amorphous mixed oxide of indium, gallium and zinc in the atomic proportions 5:1:6, Ga atom (neighbours O at 1.84, 2.01, 2.04 and 2.07 Å; H at 1.68 Å; nearest metal Zn at 2.80 Å; 1.68 Å from the defect) at an O vacancy holding two H (charge +2; as one H on metal and a hydroxyl; the missing O was bonded to 2 In and 1 Ga; nearest metals Ga at 1.8 Å, In at 2.3 Å, In at 2.4 Å, Zn at 3.4 Å and Zn at 3.7 Å) | r2SCAN ΔSCF (remark: not checked against measurements; a learned potential made the glass; without the cell's charged background, about 0.2 eV higher per unit of positive charge) | core-level Ga 2p binding-energy shift (relative to its element's mean in the defect-free film): 0.20 eV
an O vacancy near the interface of HfO2 on GaN(0001), 0.8 Å into the amorphous HfO2 from interface 1, the Ga face, (0001), of GaN against HfO2, at a site bonded to 1 Ga + 2 Hf | TASK (remark: one site in one model; includes a wider rearrangement of the stack; not converged with the cell's size; a lower structure may be missing; the same calculation in HSE06 missed its lab check) | transition level above valence band of GaN (+2/0): 1.56 eV
C1 N4 Si2 in No. 41, K atom occupying a C lattice site (K_{C}) | DD-RSH-CAM (remark: this charge state isn't settled) | distance from the K atom to its nearest neighbour, N (charge 0): 2.45 Å | displacement of the K atom from the lattice site (charge 0): 2.45 Å | distance from the K atom to its nearest neighbour, N (charge -2): 2.54 Å | displacement of the K atom from the lattice site (charge -2): 1.51 Å
Si(100)-(2×1) passivated with one Cl per dimer atom (two per dimer), etch step Cl(g) → Cl (on its neighbour Si), with none of the surface's bonds parted (the first reaction of Cl• near the C-Si back bond of (*Si)2(*SiCl)CCl; C in place of the reacting Si atom), 1.18 nm² cell | HSE06-D3(BJ)//r2SCAN+rVV10 (remark: this method missed its lab check on barriers; a structure isn't fully relaxed; another bond may react more easily; its electronic state is in doubt; semilocal DFT tends to lower or remove radicals' barriers; the etchant has already bound at the start; the saddle may be that of another motion) | activation barrier (from the start of the path): 0.29 eV
rearranged form of amorphous HfO2 with F, then modified (added HF: 5.0 per nm²), recoil ejection of HF from the surface, kick along the outward normal to the group HF as a whole, which has 1 F-Hf bond to the surface and whose F lies 2.49 Å below the highest atom, 1.19 nm² cell at 0 K, one trajectory after a recoil of 1.587 eV | r2SCAN molecular dynamics (remark: may be off, as the trajectory didn't conserve energy well; a learned potential made the glass) | greatest force pulling the HF back: 0.74 eV/Å | rise of the HF at the greatest force: 0.390 Å | angle of its flight from the normal (as the HF comes clear): 48 degrees | kinetic energy of its lateral motion (as the HF comes clear): 0.27 eV | kinetic energy of its rotation and vibration (as the HF comes clear): 0.01 eV | kinetic energy of the slab (as the HF comes clear): 0.11 eV
rutile SnO2 in P42/mnm, Ta on Sn's site next to a vacancy of Sn, charge -2, spin 1/2, about C1 symmetry, nucleus: O with 2 Sn at 2.07 to 2.10 Å, with the most spin | DD-PBE0 on HSE06 geometries | isotropic ¹⁷O hyperfine coupling a: -49.8 MHz | axial ¹⁷O hyperfine coupling b (A∥ = a + 2b): -134 MHz | quadrupole coupling eQVzz/h of ¹⁷O: -14.3 MHz | net spin on the atom (in its Voronoi cell): 0.913 electrons
C1 Ta1 in No. 225, freestanding (100) thin film (t = 1.12 nm), 5 atomic layers | RPBE on rescaled r2SCAN geometries | density of states at the Fermi level: 0.328 states/(eV atom)
an adatom of Al on free-standing monolayer SnSe (puckered) | HSE06 (remark: not checked against measurements) | binding energy of the free neutral atom to the sheet (positive if bound): 1.61 eV